Formula	Symmetry	System	Functional	Remark	²⁵Mg quadrupolar coupling constant CQ [MHz]	EFG asymmetry (Vxx − Vyy)/Vzz	Voronoi atomic spin population ρ [electrons]
MgO	Fm-3m	interstitial H, charge 0, spin 1/2, about Td symmetry, nucleus: Mg with 6 O at 2.06 to 2.11 Å, 3.51 Å from the atom with the most spin, mean of 12 alike	HSE06	this charge is never the stable one	-2.33	0.02	0.002